First-principles data

We ran PET-MAD-S 1.6+D3(BJ) (machine-learned potential) on ZnCd2O3 in No. 9 (at 10 GPa) and found that its volume per atom is 11 Å^3/atom.

When Mo3ZrGe2 in No. 107 is calculated with r²SCAN+SOC (remark: doubtful: it includes the strain energy of another functional's geometry), the formation energy from the elements is -0.2 eV atom⁻¹.